DFT results

Formula	Case	Method	Remark	Binary-collision lower limit on the He ion energy needed for the threshold recoil [eV]	Binary-collision lower limit on the Ne ion energy needed for the threshold recoil [eV]	Binary-collision lower limit on the Ar ion energy needed for the threshold recoil [eV]	Binary-collision lower limit on the Kr ion energy needed for the threshold recoil [eV]	Binary-collision lower limit on the Xe ion energy needed for the threshold recoil [eV]	Electron beam energy at the knock-on threshold [keV]
bare bixbyite In2O3(111)	recoil ejection of O from the surface, kick 50° from the outward normal at a random open azimuth to the O atom, which has 3 O-In bonds to the surface and is outermost, 1.78 nm² cell at 0 K	r2SCAN molecular dynamics	not checked against measurements; not converged with the k-mesh; a weaker kick sends it skimming sideways, and might free it in the end; from the kinematics of one elastic head-on hit from behind, so not a sputtering threshold	11.9	7.75	9.36	14.2	19.7	53.0
initially bare W(110), then modified (added O: 3.5 per nm²)	recoil ejection of W from the surface, kick along the outward normal to the W atom, which has 10 W-W and 1 W-O bonds to the surface and lies 1.15 Å below the highest atom, 0.85 nm² cell at 0 K	r2SCAN molecular dynamics	this method missed its lab check on differences between elements' cohesive energies; the free atom's calculated spin isn't the real one's; it probably has to squeeze past another atom; from the kinematics of one elastic head-on hit from behind, so not a sputtering threshold	140	32.8	19.9	13.6	12.0	613